Simulation summary

DFT (LDA) run on NiAu2Zn3 in P4/mmm, (101) surface, 8.6 Å film finished: workfunction = 4.70 eV
TM run on hexagonal Sn3Rh2IrSc3 (10-10) surface in P-62m, t_film = 6.4 Å finished: workfunction = 3.97 eV
DFT-PBEsol run on TaFe in Pm-3m, (110) surface, 10.7 Å film finished: workfunction = 4.53 eV
DFT-PBEsol run on TaNb8, (100) film, about 10 Å thick, with Cr for the outermost Nb finished: workfunction = 3.84 eV
HSE12s+SOC run on tetragonal Au3Y2Ca (101) surface in P4/mmm, t_film = 10.1 Å finished: workfunction = 3.40 eV
DFT-HSE06 run on tetragonal Ga4InIr5 (101) surface in P4/mmm, t_film = 11.8 Å finished: workfunction = 4.07 eV
DFT-PBEsol run on orthorhombic CoIr3 (100) surface in Imm2, t_film = 8.1 Å finished: workfunction = 4.97 eV
r2SCAN+rVV10+SOC run on tetragonal Cu2Au (001) surface in I4_1/amd, t_film = 17.2 Å finished: workfunction = 4.94 eV
DFT (LDA) run on rhombohedral SnVTiS6 in R3, two-dimensional crystal, 1 monolayer (remark: doubtful) finished: workfunction = 6.06 eV
DFT-PBEsol run on rhombohedral Au2GeSb (11-20) surface in R-3m, t_film = 7.9 Å finished: workfunction = 4.67 eV
r2SCAN+rVV10 run on AuCu2NiSn2 in C2/m, (100) surface, 13.0 Å film finished: workfunction = 4.64 eV
DFT-PBEsol run on trigonal MoRbTeO6 (11-20) surface in P312, t_film = 5.3 Å (remark: doubtful: the cell's symmetry or starting geometry may have kept it from a lower structure) finished: workfunction = 5.31 eV
DFT-r2SCAN run on cubic PdSbF6 (001) surface in Fm-3m, t_film = 12.5 Å finished: workfunction = 6.49 eV
r2SCAN+rVV10 run on Pt8Ag in P-31m, (10-10) surface, 8.3 Å film finished: workfunction = 5.38 eV
DFT-PBEsol run on Ni2Co, thin (0001)-oriented layer, approx. thickness: 12 Å, orientation: {111} (parent cubic basis), substitution: Fe for outermost Ni finished: workfunction = 5.26 eV
DFT-r2SCAN run on trigonal GaIn2N3 (10-10) surface in P-3m1, t_film = 5.5 Å finished: workfunction = 5.21 eV
DFT-r2SCAN run on hexagonal Ni3N (11-20) surface, t_film = 9.1 Å finished: workfunction = 4.55 eV
DFT-r2SCAN run on trigonal Y3C2 (11-20) surface in P-3m1, t_film = 5.4 Å finished: workfunction = 2.59 eV
HISS+SOC run on Hf2N in Pnnm, (001) surface, 8.0 Å film finished: workfunction = 3.21 eV
DFT-HSE06 run on tetragonal Sc3Y4 (101) surface in I4/mmm, t_film = 3.4 Å finished: workfunction = 3.03 eV
r2SCAN+SOC run on cubic TaFr2Cl6 (111) surface in Fm-3m, t_film = 6.0 Å finished: workfunction = 3.17 eV
MS0 run on monoclinic Sn2Ga2In3 (100) surface in C2/m, t_film = 10.2 Å finished: workfunction = 4.00 eV
HSEsol run on cubic CuNiScMg (110) surface in F-43m, t_film = 8.8 Å finished: workfunction = 3.63 eV
DFT-r2SCAN run on VSe2, point defect I_Se in a sheet, substituted fraction x = 1/24 (remark: doubtful) finished: workfunction = 5.14 eV
DFT-r2SCAN run on monoclinic TiZrGeSi3 (100) surface in C2, t_film = 4.3 Å finished: workfunction = 4.01 eV
DFT-r2SCAN run on tetragonal Al5NiCo4 (110) surface in P4/mmm, t_film = 8.0 Å finished: workfunction = 4.89 eV
HISS run on tetragonal SnRu5Ti4 (110) surface in P4/mmm, t_film = 4.3 Å finished: workfunction = 4.54 eV
DFT-PBEsol run on hexagonal PtV3Zr2 (10-10) surface in P6_3/mmc, t_film = 4.4 Å finished: workfunction = 3.42 eV
DFT (LDA) run on orthorhombic NiMgO3 (001) surface in Pnma, t_film = 9.7 Å finished: workfunction = 6.31 eV
SG4 run on cubic Sn2NiLa6 (111) surface in Fm-3m, t_film = 17.6 Å finished: workfunction = 2.67 eV
DFT-r2SCAN run on orthorhombic MoWGe4 (010) surface in Cmmm, t_film = 8.2 Å finished: workfunction = 4.50 eV
DFT (LDA) run on tetragonal Ga2WHf2 (100) surface in P4/mbm, t_film = 10.3 Å finished: workfunction = 4.03 eV